crystal & method & relative energy (starting structure = 0) [eV] \\
\hline
Si: silicon with 1 Ga, 1 N and 2 H added, and 1 Si removed, structure c40603 & PBEsol & -3.17 \\